Calculated properties

- YFeO3 (P63/mmc): r2SCAN+U net spin moment 0.00 μ_B/atom
- δ-ZrH2 (Fm-3m): r2SCAN net spin moment 0.00 μ_B/atom
- Ba3 Pb7 Tl2 (C2/m): r2SCAN net spin moment 0.00 μ_B/atom
- chalcopyrite copper iron sulfide: r2SCAN net spin moment 0.00 μ_B/atom